First-principles data

Cu2SiF6 (space group I4/m)
functional: r2SCAN+U
density ρ: 3.84 g/cm³

La4AlN3 (space group P6_3/mmc)
functional: r²SCAN
density ρ: 5.96 g/cm³
signed distance to the hull of all other phases (positive above): 117 meV/atom
cohesive energy: 5.37 eV/atom
DOS at the Fermi level: 0.36 per eV per atom

Se8S (space group C2)
functional: r²SCAN
density ρ: 4.22 g/cm³
signed distance to the hull of all other phases (positive above): 12 meV/atom
cohesive energy: 2.56 eV/atom

Sr2Cu(AsO4)2 (space group C2/m)
functional: r2SCAN+U
density ρ: 4.29 g/cm³
signed distance to the hull of all other phases (positive above): 3 meV/atom

Mn11RhSe12 (space group C2/m)
functional: r²SCAN
density ρ: 5.87 g/cm³
signed distance to the hull of all other phases (positive above): 44 meV/atom

Hg4CdTe5 (space group P21)
functional: r2SCAN+rVV10
density ρ: 6.69 g/cm³
signed distance to the hull of all other phases (positive above): 45 meV/atom
cohesive energy: 1.87 eV/atom

C14 Laves phase Mg2Cu3Si
functional: r²SCAN
density ρ: 5.29 g/cm³
signed distance to the hull of all other phases (positive above): -74 meV/atom
cohesive energy: 3.54 eV/atom
DOS at the Fermi level: 0.21 per eV per atom

CsLa2YTe4 (space group R-3m)
functional: r2SCAN+rVV10
density ρ: 5.74 g/cm³
signed distance to the hull of all other phases (positive above): 39 meV/atom
cohesive energy: 4.67 eV/atom
DOS at the Fermi level: 0.40 per eV per atom

Sr3Al2F12 (space group Ia-3d)
functional: r²SCAN
density ρ: 3.67 g/cm³
signed distance to the hull of all other phases (positive above): 74 meV/atom
cohesive energy: 5.37 eV/atom

Ti3WSi4As4 (space group P4mm)
functional: r²SCAN
density ρ: 6.61 g/cm³
signed distance to the hull of all other phases (positive above): 69 meV/atom
cohesive energy: 4.91 eV/atom
DOS at the Fermi level: 0.33 per eV per atom

BeAu2O4 (space group I4_1/a)
functional: r2SCAN+rVV10
density ρ: 9.62 g/cm³
signed distance to the hull of all other phases (positive above): 98 meV/atom
cohesive energy: 4.17 eV/atom

Zr15SbO7N17 (space group P1)
functional: r²SCAN
density ρ: 5.85 g/cm³
signed distance to the hull of all other phases (positive above): 50 meV/atom
cohesive energy: 6.89 eV/atom

YMg5 (space group P2_1/m)
functional: r²SCAN
density ρ: 2.41 g/cm³
signed distance to the hull of all other phases (positive above): 14 meV/atom
cohesive energy: 2.17 eV/atom
DOS at the Fermi level: 0.57 per eV per atom

hexagonal cadmium(II) telluride
functional: r2SCAN+rVV10
density ρ: 5.75 g/cm³
signed distance to the hull of all other phases (positive above): -289 meV/atom
cohesive energy: 2.41 eV/atom
expt.: density 5.9 g/cm³ (wurtzite, 300 K); CdTe (zincblende, F-43m): cohesive energy 2.08 eV per atom

Zn5Al8 (space group I4/m)
functional: r²SCAN
density ρ: 4.47 g/cm³
signed distance to the hull of all other phases (positive above): 45 meV/atom
cohesive energy: 2.73 eV/atom
DOS at the Fermi level: 0.33 per eV per atom

V2Mo3O12 (space group P21212)
functional: r2SCAN+U
density ρ: 3.43 g/cm³
signed distance to the hull of all other phases (positive above): 33 meV/atom